Compound  Case  Functional  Remark  ¹⁷O quadrupolar coupling constant C_Q [MHz]
low-density a-InGaZnO4 (ρ = 5.24 g/cm³)  O atom (bonded to 1 In, 1 Ga and 1 Zn; 3.58 Å from the defect) at interstitial H (charge -1; as a hydroxyl; nearest metals Ga at 2.4 Å, Zn at 2.8 Å, In at 2.9 Å, Ga at 3.0 Å and Ga at 3.2 Å)  LAK on r2SCAN geometries  such values missed their lab check; a learned potential made the glass; it may ionize in a larger cell; metals trap two of the electrons, and in HSE06 such forms are almost never as stable as charge +1; includes a lasting rearrangement of the glass  4.54